Calculated properties

Within PBEsol + Landauer transport, the manganese-containing Σ = 3 (111)[1-10] symmetrical tilt (coherent twin) boundary in face-centred cubic Cu (substituting for Cu, 6.02 solute atoms per nm²) (remark: the same calculation in r2SCAN missed its lab check on pure metals' clean boundaries; the solute hardly binds there; the solute's site lies off the boundary plane; what a magnetic solute adds depends strongly on the functional; may not be converged) is found to have a specific resistance of one spin channel alone (spin up) of 0.237 fΩ m² and a specific resistance of one spin channel alone (spin down) of 1.09 fΩ m².

Co at the (10-11)[1-210] symmetric tilt grain boundary in hcp Ru (substituting for Ru, 2.53 solute atoms per nm²) was studied in r2SCAN + Landauer transport (remark: this method missed its lab check on pure metals' clean boundaries; what a magnetic solute adds depends strongly on the functional; the functionals differ on the solute's moment; may not be converged), where its specific resistance of one spin channel alone (spin up) equals 0.816 fΩ m² and its specific resistance of one spin channel alone (spin down) equals 0.570 fΩ m².

Within PBEsol + Landauer transport, Mn_Mo at the (112)[1-10] STGB in C11b MoSi2 (4.89 solute atoms per nm²) (remark: the same calculation in r2SCAN missed its lab check on pure metals' clean boundaries; the functionals differ widely on the added resistance; what a magnetic solute adds depends strongly on the functional; the functionals differ on the solute's moment; may not be converged; sensitive to the cell, as the crystal has few channels; its magnetic state is unsure) is found to have a specific resistance of one spin channel alone (spin up) of 57.4 fΩ m² and a specific resistance of one spin channel alone (spin down) of 50.6 fΩ m².

Within PBEsol + Landauer transport, Ru-site Co in the Σ5 (310)/[001] symmetric tilt GB of RuAl with the CsCl structure (1.18 solute atoms per nm²) (remark: the same calculation in r2SCAN missed its lab check on pure metals' clean boundaries; what a magnetic solute adds depends strongly on the functional; may not be converged) is found to have a specific resistance of one spin channel alone (spin up) of 4.11 fΩ m² and a specific resistance of one spin channel alone (spin down) of 4.18 fΩ m².

Within PBEsol + Landauer transport, substitutional Mn on Co sites at the Σ11 (113)[1-10] STGB in fluorite CoSi2 (2.13 solute atoms per nm²) (remark: the same calculation in r2SCAN missed its lab check on pure metals' clean boundaries; the functionals differ widely on the added resistance; what a magnetic solute adds depends strongly on the functional; the functionals differ on the solute's moment; may not be converged) is found to have a specific resistance of one spin channel alone (spin up) of 4.20 fΩ m² and a specific resistance of one spin channel alone (spin down) of 3.70 fΩ m².

Within LDA + Landauer transport, Co at the Σ11 (113)[1-10] STGB in fcc Ir (substituting for Ir, 8.16 solute atoms per nm²) (remark: the same calculation in r2SCAN missed its lab check on pure metals' clean boundaries; what a magnetic solute adds depends strongly on the functional; may not be converged) is found to have a specific resistance of one spin channel alone (spin up) of 0.838 fΩ m² and a specific resistance of one spin channel alone (spin down) of 0.706 fΩ m².

Within PBEsol + Landauer transport, the Σ7 (312) twin boundary in B20 CoSi (remark: the same calculation in r2SCAN missed its lab check on pure metals' clean boundaries; sensitive to the cell, as the crystal has few channels; its magnetic state is unsure) is found to have a specific resistance of one spin channel alone (spin up) of 63.2 fΩ m² and a specific resistance of one spin channel alone (spin down) of 63.2 fΩ m².

Within r2SCAN + Landauer transport, Ni at the Σ5 (210)[001] symmetric tilt grain boundary in fcc Rh (substituting for Rh, 1.24 solute atoms per nm²) (remark: this method missed its lab check on pure metals' clean boundaries; what a magnetic solute adds depends strongly on the functional; the functionals differ on the solute's moment; may not be converged) is found to have a specific resistance of one spin channel alone (spin up) of 0.721 fΩ m² and a specific resistance of one spin channel alone (spin down) of 0.669 fΩ m².